Simulation summary

With vdW-DF-cx, we obtain for InNi<sub>2</sub>Sb (P-6m2, #187) a density of states within about 0.2 eV of the Fermi level of 0.542 states/eV per atom and a mean Fermi velocity of 6.219 10⁵ m/s.

Calculations on Ba3PbF8 (Pm-3m) with DFT (PBE) (remark: without LO-TO splitting) yield a highest zone-center phonon of 311 cm-1.